Computed values

BEEF-vdW gives Sm3AlS6 in Cmc21 a D_calc of 4.55 g/cm³ and an energy above the convex hull of competing phases of -9 meV per atom.
r²SCAN gives β-lithium aluminide in Fd-3m, No. 227 a heat of formation of -0.19 eV per atom. In experiments on LiAl (Fd-3m), the formation enthalpy is -48.1 kJ/mol (298 K).
r²SCAN+rVV10, from the optical spectrum gives La3TeS2 in P-3m1, No. 164 an intraband plasma frequency of 3.73 eV.
r²SCAN predicts that CuGeAsS in Pca2_1, No. 29 (temperature: 300) has a c-axis lattice thermal conductivity at 300 K from the Boltzmann transport equation with r2SCAN of 9.23 W/(m·K).
AMSET without the carriers' screening of phonons (r²SCAN's bands fitted to HSE06's, with spin-orbit coupling) predicts that chalcopyrite BeSnP2 has a relative contribution of polar optical phonons to hole scattering in the pure crystal at 600 K of 91 %, a p-type power factor anisotropy at 600 K (AMSET, best-axis peak over worst-axis value at the same doping) of 1.1, a maximum p-type power factor along the best axis at 600 K from AMSET of 44.6 μW/(cm K²), an electrical conductivity σ computed with AMSET for 10¹⁹ cm⁻³ hole doping at 600 K of 96 S/cm and a hole drift mobility μ computed using AMSET at a carrier density of 10¹⁹ cm⁻³ and 600 K of 60 cm² V⁻¹ s⁻¹.
HSE06 predicts that BeCdSn2Sb4 in I-42m has a calculated minimum direct band gap of 0.37 eV.
r²SCAN gives ScFeAl in Amm2, No. 38 a magnetic moment per atom of 0.57 μB per atom.
r²SCAN+rVV10 gives C11b Ti2Pd a magnetic moment per atom of 0.00 μB per atom.
r²SCAN gives Fe3NiN in Pm-3m, No. 221 a magnetic moment per atom of 1.77 μB per atom. Experiment gives it a saturation moment per atom of 1.44 μB.
r²SCAN gives a (1 1 3)-oriented SrPd2Sb2 surface in P4/nmm, No. 129 a surface energy γ of 0.73 J/m2.
AMSET (on r²SCAN's bands) predicts that SrAg2Se2 in P-3m1, No. 164 has an electron mobility in the photodiode of 187.8 cm² V⁻¹ s⁻¹ and a μp in the photodiode of 18.7 cm² V⁻¹ s⁻¹.
r²SCAN predicts that ZrAgZn in I4mm, No. 107 (remark: the magnetic order is undecided) has a magnetic moment per atom of 0.00 μB per atom.
r²SCAN+U with the gap of HSE06, with independent particles predicts that CoTe6O13 in R-3, No. 148 has an imaginary part of the film's refractive index at 248 nm of 0.80 and a thin-film refractive index (n) at λ = 248 nm of 3.01.
r²SCAN, with a whole hole predicts that Nd2SBr2 in R-3m, No. 166 has a S K-edge XANES first-peak cross section (full core hole) of 0.145 Mb, a photon energy of the first S K-edge NEXAFS peak (FCH) of 2472.57 eV, a S K-edge energy at the first inflection point (full core hole) of 2472.0 eV and a position of the sulfur K-edge absorption maximum in the full core-hole (FCH) approximation of 2475.2 eV.
r²SCAN predicts that monoclinic Dy2O3 in C2/m has a lattice thermal conductivity along the most conductive direction at 300 K (BTE, r2SCAN) of 4.57 W/(m·K).
r²SCAN+rVV10 gives Hg5TeSe4 in I-4 a heat of formation of -0.21 eV per atom.
Boltzmann equation in r²SCAN predicts that cubic silver orthomolybdate has a mean relative phonon linewidth at 300 K (r2SCAN) of 15.5 %.
isotropic Eliashberg theory in r²SCAN gives Y3Pd4 in R-3, No. 148 a r2SCAN superconducting transition temperature from isotropic Eliashberg theory of 0.0 K.
r²SCAN predicts that Sc2BiO in P4/nmm, No. 129 has an intermediate-to-maximum principal plasma frequency ratio of 1, a solar absorptance of a flat surface of 60 %, a visible light transmission (VLT) at 10 nm film thickness of 27 %, a quasi-static Q_LSPR (−ε1/ε2) at 633 nm of 0.00, a R at 633 nm of 41 % and a reflectivity difference ΔR between polarisations at λ = 633 nm of 6 points.
r²SCAN, from the elastic constants gives MgCN2 in R-3m a polycrystalline longitudinal sound velocity of 7.74 km s⁻¹, a vt (polycrystal) of 3.55 km s⁻¹ and an elastic Debye temperature of 453 K.
r²SCAN predicts that ScAsS in Pnma has a heat of formation of -1.46 eV per atom.
r²SCAN gives Cs5K4Au in I4/m, No. 87 a D_calc of 1.79 g/cm³, an energy above the convex hull of competing phases of 60 meV per atom, a cohesive energy of 1.04 eV per atom and an electronic density of states at the Fermi level N(EF) of 0.69 per eV per atom.
r²SCAN gives Ba3Ir2O9 in R-3c, No. 167 a K0 of 79 GPa.
r²SCAN+rVV10 gives MgZn4S5 in P3m1, No. 156 a D_calc of 3.71 g/cm³, an energy above the convex hull of competing phases of 24 meV per atom and a cohesive energy of 3.49 eV per atom.